According to DFT-PBE, ReMoO6 (space group Pmm2, orthorhombic) (-4.5% [010] uniaxial strain, lateral dimensions fixed) has a density of states N(E) averaged over approximately E_F ± 0.2 eV of 0.153 states/eV per atom.

According to DFT-r2SCAN, ZrWC2 (space group P4/mmm, tetragonal) has a mean atomic volume of 11 A^3/atom.

At the DFT-PBEsol level, SrHg (space group Pm-3m, cubic) (remark: doubtful) shows a mean nearest-neighbour distance of 3.408 Å and a mean Hg-site bond distance (CN = 8) of 3.408 Å.

According to PET-OMAD-S (machine-learned potential), InGa2N3 (space group Cm) (-1% biaxial strain in the (001) plane) has an energy difference ΔE with respect to the unstrained lattice of 2.117 meV/atom and an average in-plane stress (σ_xx + σ_yy)/2 (tensile > 0) of -2.720 GPa.

At the DFT-PBEsol level, strontium tin oxide (space group R-3, rhombohedral) (under uniaxial strain of -1% in the [0001] direction) shows a cell length a of 5.626 Å, a c of 15.93 Å, a density of 5.804 g/cc, a mean nearest-neighbour distance of 2.141 Å, a min. Sn–1NN distance of 2.074 Å and a longest Sn bond length in the first coordination shell of 2.129 Å. Experiment gives unstrained SrSnO3 (perovskite, Pnma) a density of 6.434 g/cm³ (from unit-cell volume).

At the CHGNet 0.3.0 (machine-learned potential) level, ordered YScAl0.5In1.5N4 (space group P2, monoclinic) (under uniaxial strain of -1.5% in the [001] direction) shows a mean atomic volume of 13 A^3/atom.

According to DFT-r2SCAN, CaTiCd4Sb4 (space group P2/m, monoclinic) has a total magnetic moment per atom of 0.2 μ_B/atom.

At the PET-OMat-S (machine-learned potential) level, K2ZrMoS6 (space group P4/mmm, tetragonal) (at 6 gigapascals) shows a mean atomic volume of 22 A^3/atom.